Computed values

* β-MgCl$_2$ in P$\bar{3}$m1: PBE0 computed E$_g$ 7.47 eV [measured: MgCl2 (R-3m): band gap 9.2 eV]
* Ag3 Sn1, film, in (100) orientation,, about 7 Å thick, with Pd for the outermost Ag: DFT-PBEsol computed E$_g$ 0.00 eV